DFT results

Within HSE06 hybrid DFT, the MgCu₅(100) surface in C2/m, monoclinic (7.8 Å thick film) (remark: doubtful: it includes the strain energy of another functional's geometry) is found to have an E_surf of 1.52 J m-2.

Within r2SCAN+SOC, v(Ca)⁰ (14-fold site) in Ca₃Au₄Sn in R3̄m, rhombohedral (supercell size: 32 atoms, reference: pure elements) (remark: doubtful: it includes the strain energy of another functional's geometry) is found to have a formation energy of 2.15 eV.

Within GGA-PBEsol, Ca(Pt) in fluorite-type PtSn₂ (on 1 of 8 sublattice sites) is found to have a density of states within about 0.4 eV of the Fermi energy of 0.417 states/eV per atom.

PtPdNi₂SiGe₃ in Pm, monoclinic was studied in MACE-MPA-0 (machine-learned potential), where its bulk elastic modulus equals 136 GPa.